1. CoPS (Pmn21), (100) surface, 13.4 Å film: HISS calculated smallest direct gap 0.852 eV
2. B1 niobium carbide, manganese atom occupying a niobium lattice site, 1 in 16: DFT (r2SCAN) lattice constant a 4.471 Å, mean distance from the doped site to its 6 nearest neighbours 2.199 Å, change in volume per atom -0.731 %
3. tetragonal ordered Sr<sub>0.5</sub>Ca<sub>0.5</sub>O (I4<sub>1</sub>/amd): DFT (PBEsol) bulk modulus 103 GPa
4. tetragonal GaIr<sub>2</sub>Ti (I4/mmm), (100)-oriented surface, 8.1 Å film: r²SCAN+SOC work function 4.53 eV
5. orthorhombic CuHf<sub>2</sub>Si<sub>4</sub> (Cmcm), (001)-oriented surface, 3.6 Å film: hybrid DFT (HSE06) (remark: doubtful: it includes the strain energy of another functional's geometry) surface energy 1.81 J/m²
6. tetragonal Ca<sub>4</sub>GeTe<sub>4</sub>S (I4): hybrid DFT (HSE06) volume 30.3 Å³ per atom
7. tetragonal Ag<sub>3</sub>PdLa<sub>4</sub> (P4/mmm), cadmium atom occupying a palladium lattice site, 1 in 4: r²SCAN+SOC (remark: doubtful: it includes the strain energy of another functional's geometry) substitution energy 0.82 eV
8. monoclinic Zn<sub>2</sub>AuLa<sub>8</sub> (C2/m), (010)-oriented surface, 7.8 Å film: hybrid DFT (HSE06) work function 3.04 eV
9. famatinite (Cu<sub>3</sub>SbS<sub>4</sub>), gallium atom occupying a copper lattice site (site 2 of 2), 1 in 12: SOGGA density of states within about 0.4 eV of the Fermi level 0.369 states/eV per atom
10. tetragonal AlPd<sub>2</sub>LaMg (P4/nmm), (100)-oriented surface, 8.5 Å film: r²SCAN+rVV10 density of states within about 0.2 eV of the Fermi level 0.597 states/eV per atom
11. trigonal Pd<sub>2</sub>TeSe<sub>6</sub> (P-31m): HSE12s calculated band gap 0.00 eV
12. Na2LiPSe4 (I-4): DFT (r2SCAN) volume 24.8 Å³ per atom
13. trigonal CrTa<sub>2</sub>C<sub>3</sub> (P-3m1), neutral chromium on the tantalum site (site 1 of 3), 48-atom cell: hybrid DFT (HSE06) density of states within about 0.4 eV of the Fermi level 0.185 states/eV per atom, spin polarisation near the Fermi level 4.65 %, net spin moment of the cell 23.11 μB, largest spin moment on one atom 2.592 μB
14. CdI2, neutral Cd vacancy in a sheet, 36-atom cell: r²SCAN+rVV10 electron affinity 6.64 eV
15. orthorhombic Hg<sub>2</sub>CdSTe<sub>2</sub> (Imm2), (100)-oriented surface, 8.9 Å film: rev-vdW-DF2 calculated smallest direct gap 0.456 eV
16. Cd3Hg3S4Te2 (P3m1), neutral S vacancy (site 1 of 4), 48-atom cell: optPBE-vdW calculated gap between filled and empty levels 0.000 eV